Computed values

* NaGdMnF6 in P3, trigonal: GGA-PBE E_f -3.2 eV per atom
* WCoSi in Cmcm, orthorhombic: r²SCAN magnetic moment 0.0 μ_B/atom